Computed values

Task: estimate the harmonic transition-state theory on rev-vdW-DF2 result for the reaction HI* → H* + I* on Ru(0001) precovered with 11.8 O per nm² (1.02 nm² cell) (remark: this method missed its lab check on clean surfaces' barriers; any barrier to entering the layer is left out; the saddle is mainly another motion than the bond's breaking).
Answer: log10 of the reaction probability per collision from the gas (300 °C, if the layer doesn't block it) 0.0

Q: What does r2SCAN+rVV10 give for the etch step CF4(g) → CF3 (on 3 Ta) + F (on 3 Ta) (CF4 breaking its C-F bond) on bare θ-TaN(0001), Ta-terminated (0.89 nm^2 surface supercell) (remark: a structure isn't fully relaxed; the surface is metastable, as it has a lower form)?
A: The F-C distance at the transition state (a bond that the reaction breaks) is 1.74 Å and the lower bound on the transition state's imaginary frequency is 393 cm-1.

Q: What does ωB97M-V/SMD//B3LYP-D4 give for Y–O bond cleavage in YF2(H2O)-OY(OH)2(H2O) (a cluster model of Y2O3) by HF together with H3O⁺ in aqueous solution (3 additional explicit water molecules, 1 M preassociated etchant, incoming ligand binds to the metal first) (remark: this method missed its lab check; the metal has fewer neighbors than in many solids, so may react far more easily than its film; the metal may hold too few waters; ωB97M-V's barriers on metals are below measured ones; forms with a further bridge, which can be much lower, were left out)?
A: The gas-phase electronic part of the Gibbs energy barrier at 25 °C is 124.9 kJ/mol, the continuum solvation part of the Gibbs energy barrier at 25 °C is -65.0 kJ/mol, the zero-point part of the Gibbs energy barrier at 25 °C is -8.5 kJ/mol, the thermal enthalpy part of the Gibbs energy barrier at 25 °C is 1.2 kJ/mol and the entropic (-TΔS) part of the Gibbs energy barrier at 25 °C is -5.1 kJ/mol.

Task: estimate the PBEsol result for diffusion of the pair of substitutional Cl and a vacancy on Ni sites along the Σ7 (321)[-111] symmetric tilt grain boundary in CsCl-type NiAl (remark: not checked against measurements; a path might leave an antisite behind).
Answer: migration barrier (along [-111]) 1.92 eV, migration barrier (along [1-45]) 2.14 eV, migration barrier in the easiest direction minus the bulk's -0.87 eV and migration barrier in the easiest direction minus the bulk's, plus the segregation energy -2.49 eV

Task: estimate the r2SCAN ΔSCF on r2SCAN+rVV10 geometries result for a surface O atom (bonded to 5 La; 3.3 Å below the adsorbate-free surface's top heavy atom) beside reacted F2 (split into 2 × F (on La)) on (0001)-oriented hexagonal La2O3 with a hydroxylated surface carrying 10.0 OH sites per nm² (adsorption density 0.83 nm⁻²) (remark: its lab check passed, but had no case like this; one of several forms of this termination; the surface is metastable, as it has a lower form; the substrate's O line converged slowly; other products may be lower; a little less sure, as it converged slowly).
Answer: core-level O 1s binding-energy shift (relative to the substrate's own line) -0.22 eV and final-state (screening) part of the O 1s shift (relative to the substrate's own line) -0.15 eV

Q: What does HISS give for O_Si in silicon-I (spin state with total moment 1 μB for defect charge +1 and 0 μB for defect charge 0) (remark: it has rearranged away from the named sites; a lower electronic state was found; such values missed their lab check)?
A: The relaxation energy (charge 0, from the geometry of charge +1) is 0.36 eV.

Q: What does r2SCAN + transition-state theory give for low-density amorphous InGaZnO4 (mass density 5.24 g/cm³) containing an H_i defect (S8 (168-atom structural model)) (remark: a learned potential made the glass; not checked against measurements)?
A: The ratio of the proton's diffusivity to the deuteron's (at 100 °C) is 1.0, the ratio of the proton's diffusivity to the deuteron's (at 200 °C) is 1.1, the ratio of the proton's diffusivity to the deuteron's (at 300 °C) is 1.1 and the ratio of the proton's diffusivity to the deuteron's (at 400 °C) is 1.2.

Q: What does r2SCAN+rVV10 give for non-polar orthorhombic (Pbcn) Hf0.5Zr0.5O2 with Sr on 6.25% of the cation sites and Nb on 12.5% of the cation sites (stress-free, one quasi-random Hf13Zr13Nb4Sr2O64 cell)?
A: The mean Bader charge of Nb is 2.88 e, the mean Bader charge of Hf is 2.73 e, the mean Bader charge of Zr is 2.69 e, the mean Bader charge of Sr is 1.61 e and the mean Bader charge of O is -1.33 e.

Task: estimate the r2SCAN ΔSCF on r2SCAN+rVV10 geometries result for a C atom (bonded to 3 H and Si; one of 3 alike) of intact adsorbed SiMe3(NMe2) on clean p(2×2)-reconstructed Si0.5Ge0.5(100) surface with asymmetric dimers (adsorption density 0.82 nm⁻²) (remark: not checked against measurements; one random arrangement of the alloy).
Answer: core-level C 1s binding-energy shift (relative to C bonded to 3 H and Si in gaseous SiMe3(NMe2)) -0.04 eV, initial-state part of the C 1s shift (relative to C bonded to 3 H and Si in gaseous SiMe3(NMe2)) 1.61 eV and final-state (screening) part of the C 1s shift (relative to C bonded to 3 H and Si in gaseous SiMe3(NMe2)) -1.65 eV

Q: What does RPBE on r2SCAN geometries give for the recoil ejection of Hf from the surface of hydroxylated monoclinic HfO2(001), with 7.6 bridging OH per nm², then modified (OH replaced by F: 0.9 per nm²) (surface-normal outward recoil, Hf with 5 Hf-O / 1 Hf-F bonds to the surface, 1.75 Å below the topmost atom, lateral cell 1.06 nm², 0 K) (remark: not checked against measurements)?
A: The frozen-atom removal energy (to take neutral Hf far away with every atom frozen) is 22.47 eV.

Task: estimate the r2SCAN result for an O atom (bonded to 1 Ga and 2 Zn; to 1 Ga and 3 Zn without the defect; 3.80 Å from the defect) at interstitial H (charge +1; as a hydroxyl; nearest metals Ga at 2.2 Å, Ga at 2.4 Å, Ga at 2.6 Å, Ga at 3.1 Å and Zn at 3.3 Å) in amorphous Ga-Zn mixed oxide with a molar Ga-to-Zn ratio of 2:1 (remark: not checked against measurements; a learned potential made the glass; without the cell's charged background, about 0.2 eV higher per unit of positive charge; with the core hole its sign may differ).
Answer: initial-state O 1s binding-energy shift (relative to its element's mean in the defect-free film) 0.26 eV and initial-state O 1s binding-energy shift (relative to the same atom without the defect) -0.12 eV

Q: What does G0W0@ωB97X-D3(BJ)//ωB97X-D3(BJ) give for gaseous Ga(NH3) (name: amminegallium) (remark: not checked against measurements)?
A: The binding energy of occupied level 7 (counted from the highest, with levels of like energy grouped) is 25.0 eV and the binding energy of occupied level 8 (counted from the highest, with levels of like energy grouped) is 28.7 eV.